Computed values

- Cs2SeSO5 (P1): SevenNet-l3i5 (machine-learned potential) (remark: doubtful: the cell and its end members may not have kept one structure) energy of mixing from Cs2Se2O5 and Cs2S2O5 in the P1 structure 3.641 meV/atom